Calculated properties

According to DFT-r2SCAN, the recoil ejection of SH from the surface of H-modified monolayer MoS<sub>2</sub> (1.4 H/nm²) (center-of-mass impulse on SH along the outward normal, with its S atom 1.06 Å below the highest atom and 3 S-Mo bonds to the substrate, cell area 1.40 nm², T = 0 K) (remark: on a coarse k-mesh that may miss the band edges) has a calculated slab E<sub>g</sub> before the momentum kick of 0.79 eV.
According to DFT-r2SCAN, the recoil ejection of F from the surface of initially bare amorphous HfO<sub>2</sub> surface with O replaced by 2 F (0.8 per nm²) (1.19 nm² slab at 0 K, F launched along the outward normal from 0.57 Å below the top atom, 2 bonds to substrate Hf) (remark: a learned potential made the glass; on a coarse k-mesh that may miss the band edges) has a calculated slab E<sub>g</sub> before the momentum kick of 4.40 eV.
According to DFT-r2SCAN, cleavage through a sheet of As on Si sites in the (111) plane of Si (Fd-3m) (7.8 As per nm² or 1 per primitive cell of the plane, neutral cell, cut between atomic planes 2.36 Å apart, with As on the relaxed surface after cleaving) (remark: on a k-mesh that may miss the band edges) has a calculated energy gap of the slab with surface states taken into account of 0.44 eV.